First-principles data

MgCd4Se2Te3 (R3m), (11-20) surface, 6.7 Å film / PET-MAD-S 1.6 (machine-learned potential) / γ_surf 0.35 J/m^2